Simulation summary

| Compound | Symmetry | Case | Theory | Remark | Result |
|---|---|---|---|---|---|
| Zr2SeS | Imma, no. 74 | - | MACE-MPA-0 (machine-learned potential) | - | volume 20.3 Å³/atom |
| Ti3Ir2NiInAl2 | Amm2 | - | SevenNet-l3i5 (machine-learned potential) | - | shear modulus (Hill average) 41.02 GPa; Young's modulus (Hill average) 112.9 GPa; Poisson's ratio (Hill average) 0.377; longitudinal speed of sound in a polycrystal 4.774 km/s; transverse speed of sound in a polycrystal 2.123 km/s; elastic Debye temperature 287.2 K |
| MgSnP (100) | P4/nmm, no. 129 | 8.8 Å thick film | r2SCAN+SOC | doubtful: it includes the strain energy of another functional's geometry | surface energy 0.52 J/m2 |
| TaMo8 | I4/mmm, no. 139 | - | PBEsol | - | bulk modulus 273 GPa |
| CuSO3 | C2/m, no. 12 | F_O (2-fold site), 1 out of 18 | rVV10 | - | substitution energy -0.54 eV |
| Hf2VSnSe8 | P2/m, no. 10 | nanosheet, 2 ML | rVV10 | not the ground state | work function 5.78 eV |
| ZrFe4P2 | P42/mnm, no. 136 | As_P, 1 out of 8 | PBEsol | - | lattice constant a 6.814 Å; lattice constant c 3.577 Å; mean distance from the doped site to its 6 nearest neighbours 2.323 Å; change in volume per atom 2.026 % |
| KSrSb | P63/mmc | (11-20) surface, 11.5 Å film | MACE-MPA-0 (machine-learned potential) | - | surface energy 0.42 J/m2 |
| TaNb4VC3 | P3m1 | - | r2SCAN+rVV10 | - | density of states within about 0.4 eV of the Fermi level 0.412 states/eV per atom |
| Ta2VMo3 | R-3m, no. 166 | - | r²SCAN | - | formation energy -0.07 eV/atom |
| AgIn3 (11-20) | P-6m2, no. 187 | 8.1 Å thick film | r2SCAN+D3(BJ) | - | density of states within about 0.2 eV of the Fermi level 0.417 states/eV per atom |
| Fr8HfZrTe8 | Amm2 | - | HSE06 | - | energy of mixing from Fr4HfTe4 and Fr4ZrTe4 in the I-42m structure 0.056 meV/atom |
| Pd2Te (001) | I4/mmm, no. 139 | 4.1 Å thick film | r²SCAN | - | surface energy 1.29 J/m2 |
| CaC6 | P63/mmc, no. 194 | B_C, B doping level: 2.08% | PBEsol | - | density of states within about 0.4 eV of the Fermi level 0.197 states/eV per atom |
| Li2EuGeS4 (100) | I-42m, no. 121 | 9.7 Å thick film | PBEsol | - | mean distance to the nearest neighbour 2.353 Å; distance between the film's outermost nuclei 9.279 Å; shortest distance between two atoms 2.198 Å |
| černýite (copper cadmium tin sulfide) | - | I_S, 1 out of 16 | r²SCAN | - | lattice constant a 5.634 Å; lattice constant c 11.07 Å; mean distance from the doped site to its 4 nearest neighbours 2.854 Å |